DFT results

CsI3In (R-3, #148)
functional: r²SCAN+rVV10
energy of formation: -1.08 eV/atom

FeGe2Mn (P2_1, #4)
functional: DFT (r2SCAN)
energy of formation: 0.02 eV/atom